Computed values

Compound	Case	Functional	Remark	Segregation energy from substitutional solution in bulk molybdenum (negative when the solute is bound) [eV]
W solute atom in the [001]-tilt Σ5 (210) symmetric grain boundary of bcc Mo	Mo-site substitution at the site of greatest compression, GB area per solute 0.89 nm²	r2SCAN	this method missed its lab check	0.08